First-principles data

gaseous BCl2(NHtBu)⁻, doublet, anion of: (tert-butylamino)dichloroborane; ωB97X-D3(BJ) (remark: the ion is at best metastable); minimum center–ligand bond length r(B–Cl): 1.868 Å; longest B–Cl distance from the central atom to a ligand: 1.951 Å; distance between the boron and nitrogen atoms: 1.464 Å; angle subtended at B by two Cl atoms: 109 °; Cl-B-N bond angle (min.): 110 °; largest angle subtended at B by Cl and N: 117 °